DFT results

[HSE06] Pd5Sn [C2/m], (100) surface, 12.4 Å film (remark: doubtful: it includes the strain energy of another functional's geometry): surface energy = 1.4 J/m²
[r2SCAN+SOC] B19 PtV [Pmma], (001) facet, t_film = 4.7 Å (remark: doubtful: it includes the strain energy of another functional's geometry): surface energy = 2.1 J/m²